{"compound": "bare Ru(0001) surface", "system": "ordered monolayer of the alkyne C6H10 (R-C≡CH → RCC* + ½ H2, R = butyl), 4.54 × 10¹⁴ molecules/cm², 2 per cell", "method": "rev-vdW-DF2", "number of gauche bonds in the tails [per cell]": 0, "mean number of bonds to the surface [per molecule]": 6, "mean bond length from the molecule's C to the surface's Ru [Å]": 2.20}
{"compound": "zincblende GeSi", "system": "interstitial nickel (Niᵢ), ordered host, 1×10²⁰ defects per cm³ in charge state 0", "method": "HSE06 (partly with r²SCAN force constants) + T-matrix and Boltzmann transport", "remark": "the same calculation in r2SCAN missed its lab check; the real, disordered material conducts heat much less well; rough, as an atom is too loosely held to be harmonic", "lattice thermal conductivity at 200 K [W/(m K)]": 82.3, "lattice thermal conductivity at 400 K [W/(m K)]": 47.9, "lattice thermal conductivity at 600 K [W/(m K)]": 35.9}